Computed values

cubic yttrium oxide, fluorine dopant on an oxygen site next to a nitrogen dopant on an oxygen site, charge -1, spin 1/2, about C1 symmetry, nucleus: Y with 6 O at 2.28 to 2.34 Å, 3.84 Å from the atom with the most spin by DFT-HSE06 (remark: hardly checked against measurements for such a metal; this charge is never the stable one; the orbital term is left out, and may be large; the isotropic part lacks core polarization) => ⁸⁹Y principal hyperfine coupling constant (smallest in magnitude) -25.3 MHz, ⁸⁹Y principal hyperfine coupling constant (intermediate in magnitude) -25.4 MHz, ⁸⁹Y HFC principal value (largest in magnitude) -29.5 MHz
4H-silicon carbide, scandium dopant on a silicon site next to a carbon vacancy, hk configuration, C(h) and Si(k) sites, total magnetic moment 0 μ_B for q = -1 and 1 μ_B for q = -2 by DD-r2SCAN (remark: the spin is unsure) => mass-weighted atomic displacement between the relaxed -1 and -2 charge states 1.31 amu^½ Å, maximum atomic displacement between charge states -1 and -2 0.11 Å
initially bare Al(110), then modified (added O: 1.1 per nm²), recoil ejection of O from the surface, kick along the outward normal to the O atom, which has 3 O-Al bonds to the surface and is outermost, 0.90 nm² cell at 0 K, one trajectory after a recoil of 9.075 eV by r2SCAN molecular dynamics => sphere-integrated magnetic moment on the O after 64.16 fs 1.27 Bohr magnetons, sphere-integrated magnetic moment on the O after 82.97 fs 1.31 Bohr magnetons
polar orthorhombic hafnium oxide (Pca2₁), aluminum dopant on a hafnium site next to the hydrogen interstitial, charge 0, C1 symmetry, local vibrational mode: the 2nd highest of 2, a bend or wag of H across its bond to O by DFT-r2SCAN => mode frequency (harmonic) 1105 cm-1, wavenumber ν̃ in the harmonic approximation for ²H on the defect's H site 813 cm-1, harmonic vibrational frequency with ¹⁸O substituted for ¹⁶O at an O site 0.98 Å from the defect H atom 1103 cm-1
bixbyite indium oxide (Ia3̄), silicon dopant on an indium site next to a zinc dopant on an indium site, most stable configuration of each charge state by DFT-HSE06 (remark: not checked against measurements) => formation energy relative to the unstrained crystal at -1.5% hydrostatic volume strain, defect charge 0 -190 meV, formation energy relative to the unstrained crystal at +1.5% hydrostatic volume strain, defect charge 0 170 meV, formation energy shift for q = 0 under -2% in-plane biaxial strain on (001), energetically preferred orientation -403 meV, formation energy shift for q = 0 under +2% in-plane biaxial strain on (001), energetically preferred orientation 48 meV, ΔE_form (-1% strain, uniaxial stress ∥ [110], q = 0, most stable orientation) -76 meV, ΔE_form (+1% strain, uniaxial stress ∥ [110], q = 0, most stable orientation) -6 meV
gaseous WHCl2, name: dichlorohydridotungsten by binary-encounter-Bethe (BEB) theory on G0W0 levels//ωB97X-D3(BJ) (remark: not checked against measurements) => electron-impact TICS at 10 eV 0.238 Å², electron-impact TICS at 12 eV 0.689 Å², electron-impact TICS at 15 eV 2.54 Å², electron-impact TICS at 20 eV 5.85 Å², electron-impact TICS at 30 eV 9.82 Å², electron-impact TICS at 50 eV 12.6 Å²
freestanding ZnO thin film with (0001) orientation and 10 cation layers derived from the wurtzite structure (P63mc), cell: 2×2, cell area: 36 Å², adsorbates per cell: 2 × (F⁻ on positive face + H⁺ on negative face) by r2SCAN+rVV10 (remark: not checked against measurements; sensitive to the arrangement of H; the k-mesh can miss a band edge) => electron affinity from the bulk CBM at the positive polar surface 5.96 eV, χ (bulk CBM, P⁻ surface) 3.47 eV
tungsten (Pm3̄n), A15 structure, uniaxial tension along [110], all other stress components relaxed by DFT-PBEsol => σ_true at 15% tensile strain 32.7 GPa
Hf₀.₅Zr₀.₅O₂ (polar orthorhombic, No. 29) doped with La and P on 6.25% and 6.25% of the cation sites respectively, unstressed, a single quasi-random Hf₁₄Zr₁₄La₂P₂O₆₄ supercell, uniform P reversal in which polar and spacer layers trade places by r2SCAN+rVV10 (remark: the polar phase is strongly distorted; a more distorted form of the stress-free polar phase is lower) => transition-state volume per cation 34.34 Å3, calculated band gap Eg (at the transition state) 4.3 eV
diamond cubic Si (Fd-3m), N on Si's site next to Se on Si's site, charge 0, spin 1/2, about C3v symmetry, nucleus: Se with 3 Si at 2.42 to 2.43 Å, part of the defect, 2.42 Å from the atom with the most spin by DD-PBE0 on HSE06 geometries (remark: the cell is far too small for this state; sensitive to the k-mesh; the isotropic part lacks core polarization) => isotropic ⁷⁷Se hyperfine coupling constant 657 MHz, anisotropic ⁷⁷Se hyperfine coupling constant b (A∥ = a + 2b) 7.13 MHz
(101) surface of α-cristobalite SiO₂ with 4.9 Q³ silanols/nm², band of the symmetric N-C stretch of CH3 bonded to N (one mode per cell) at the reacting site after the step O-Hf(C5H5)(NMe2)2* → O-HfH(C5H5)(NMe2)* + MeN=CH2 (earlier: HfCp(NMe2)3 binds at O-H and loses NMe2 as HNMe2), computational cell 1.6 nm² in area by r2SCAN+rVV10 (remark: not checked against measurements; the product may have lower forms) => integrated IR absorption intensity per cell, polarised along the surface normal 8.2 km/mol
Cu (Fm-3m), Ni-P pair (Ni on Cu's site and P on Cu's site), 108-site supercell, 4.39 Å apart, on lattice sites 4.37 Å apart, sharing 2 host neighbours by DFT-r2SCAN => excess relaxation volume of the pair over the two separated defects combined -0.1 Å3, greatest distance moved by a host atom 0.04 Å, net Bader charge of nickel -0.06 e, shortest Ni-Cu interatomic distance 2.51 Å, distance of the nickel atom from its nominal lattice position 0.01 Å, net Bader charge of phosphorus -0.57 e
amorphous InGaZnO₄ with a surface OH density of 6.9 nm⁻², reaction O-H* + AlEt3 → O-AlEt2* + C2H6 (first ligand exchange), simulation box cross-sectional area: 1.16 nm2 by HSE06-D3(BJ)//r2SCAN+rVV10 (remark: one patch of a glass that a learned potential made) => vacuum-aligned lowest empty level of the slab after reaction and purge of any gaseous product -4.20 eV
InAlP₂ (P4̄m2), platinum dopant on an indium site, each chemical potential set to the energy per atom of the pure element by rev-vdW-DF2 with HSE06 band edges (remark: not checked against measurements) => defect formation energy at mid-gap 1.35 eV, ground-state defect charge for EF − EV = Eg/2 0.00 e
amorphous gallium zinc oxide with an atomic Ga:Zn ratio of 5:1, O atom (bonded to 1 Ga and 2 Zn; 3.15 Å from the defect) at interstitial H (charge +1; as a hydroxyl; nearest metals Ga at 2.4 Å, Ga at 2.4 Å, Ga at 2.5 Å, Ga at 2.9 Å and Zn at 3.1 Å) by LAK on r2SCAN geometries (remark: such values missed their lab check; a learned potential made the glass) => ¹⁷O quadrupolar coupling constant C_Q 4.49 MHz
a-InGaZnO (In:Ga:Zn = 1:2:1), O atom (neighbours Ga at 1.82 Å (which has 4 O), Ga at 1.88 Å (4 O), Zn at 2.03 Å (5 O); 3.13 Å from the defect) at an O vacancy (charge 0; the missing O was bonded to 2 Ga and 1 Zn; nearest metals Ga at 1.6 Å, Ga at 1.9 Å, Zn at 2.6 Å, Ga at 3.0 Å and Ga at 3.1 Å) by DFT-r2SCAN (remark: such values missed their lab check; a learned potential made the glass) => ¹⁷O quadrupolar coupling constant C_Q 5.89 MHz, η (EFG) 0.09
Sc(N(CH3)2)3 adsorbed on Al/Sc-terminated Al3Sc(111) precovered with 6.9 CH3 per nm², 2.03 nm² cell by rev-vdW-DF2 (remark: this method missed its lab check on clean surfaces) => adsorption energy E_ads (negative = bound) -1.21 eV
rearranged form of fluorinated α-Al2O3(1-102), with terminal F and bridging F, after replacing 1.6 O per nm² by 2 F each, reaction O(surface) + 2 HF(g) → 2 F(surface) + H2O(g), periodic surface cell, 1.22 nm² in area by rev-vdW-DF2//r2SCAN+rVV10 (remark: not checked against measurements; a rebuilt layer, which a real surface needn't reach) => mean differential reaction energy over the range from zero to this coverage -1.71 eV, coverage-averaged reaction energy, 0.8 nm⁻² → this coverage -1.85 eV
hydroxylated monoclinic ZrO₂ (1̄11) facet with 4.5 μ-OH groups per nm², N atom (in C6H16HfN2; bonded to 2 C and Hf; accepting an H bond from O) of the adsorbed product of the step O-H* + O-Hf(NEtMe)3* → (O)2Hf(NEtMe)2* + HNEtMe (earlier: Hf(NEtMe)4 binds at O-H and loses NEtMe as HNEtMe), surface coverage 0.75 nm⁻² by HSE06 ΔSCF on r2SCAN+rVV10 geometries (remark: not checked against measurements; the product may have lower forms) => change in N 1s binding energy from its value for N bonded to 2 C and one Hf in tetrakis(ethylmethylamido)hafnium(IV) vapour -0.57 eV
amorphous indium zinc oxide with an atomic In:Zn ratio of 1:5, O atom (bonded to 4 Zn; 3.07 Å from the defect) at interstitial H (charge -1; as a hydroxyl; nearest metals Zn at 2.4 Å, Zn at 2.5 Å, Zn at 2.7 Å, Zn at 2.8 Å and In at 2.8 Å) by HSE06 on r2SCAN geometries (remark: such values missed their lab check; a learned potential made the glass; it may ionize in a larger cell; metals trap two of the electrons, and in HSE06 such forms are almost never as stable as charge +1; includes a lasting rearrangement of the glass) => ¹⁷O quadrupolar coupling constant C_Q -2.67 MHz
gaseous SiH3(NCO), name: (isocyanato)silane by binary-encounter-Bethe (BEB) theory on G0W0 levels//ωB97X-D3(BJ) (remark: not checked against measurements) => k_ion (Maxwellian electrons, kBT = 2 eV) 1.1e-16 m³/s, k_ion (Maxwellian electrons, kBT = 3 eV) 1.1e-15 m³/s, k_ion (Maxwellian electrons, kBT = 5 eV) 9e-15 m³/s, k_ion (Maxwellian electrons, kBT = 10 eV) 5.3e-14 m³/s
GaN(0001), with OH on three in four of the top Ga atoms and H2O on the rest, etch step *Ga + *OH + HF(g) + NH3(g) → *Ga-F + H2O(g) + NH3(g) (HF turning OH into H2O, with NH3 as the proton's relay), 1.05 nm² cell by r2SCAN+rVV10 (remark: the polar slab has an unscreened field; the surface is metastable, as it has a lower form) => Ga-F separation in the product between the intended bonding partners 3.45 Å
Ag(100) surface carrying 0.8 adsorbed oxygen atoms per nm², with no termination before adsorption, removal of one surface atom as AgO(g), periodic surface cell, 1.33 nm² in area by rev-vdW-DF2//r2SCAN+rVV10 (remark: not checked against measurements; an upper bound) => removal energy at the easiest site found, with any ligands taken from the surface 4.71 eV
Cu₃Al (Pmmn), free-standing (001) nanofilm (thickness 0.89 nm), Al/Cu termination on both sides with the cut 0.77 Å above the next Cu layer, 8 atomic layers, axes chosen so that a is shorter than b by RPBE on rescaled r2SCAN geometries (remark: this method missed its lab check on elements' work functions) => workfunction ϕ 4.34 eV